compound, case, method, remark, "log10 of the reactive sticking probability at 300 °C, assuming no blocking by the layer"
reaction Ir(CH2CHCHCH2)(Cp)* → Ir(CH2CHCHCH2)* + (Cp)* on Ir(211) precovered with 7.7 NH per nm², 1.82 nm² surface supercell, harmonic transition-state theory on RPBE//rev-vdW-DF2, "any barrier to entering the layer is left out; may be too fast, as any rise to the separated fragments isn't counted", -31.1
the reaction CH3OH* → CH3O* + H* on Ru(0001) precovered with 5.9 CH3 per nm², 1.02 nm² cell, harmonic transition-state theory on rev-vdW-DF2, this method missed its lab check on clean surfaces' barriers; any barrier to entering the layer is left out, -2.8